According to the study of adsorption in HSE06 (starting from r2SCAN's structures), the Ni5CuZn2N (001) surface (P4/mmm) (slab: large) has a HSE06-calculated nitrogen adsorption energy ΔE_N of -1.35 eV, a HSE06-calculated oxygen adsorption energy ΔE_O of -0.55 eV and a HSE06 adsorption energy of N relative to that of O of -0.80 eV.